Computed values

film of TiN 4 nm thick with zirconium and chlorine co-segregated at its Σ5(210) grain boundaries by DFT-PBE => solution energy of copper 1.38 eV, migration barrier of copper 1.12 eV, boundary energy -0.012 J/m²
2 nm of TiN with Σ5(210) boundaries lined with P by DFT-PBE => solution energy of copper 1.10 eV, migration barrier of copper 2.49 eV, boundary energy -0.782 J/m²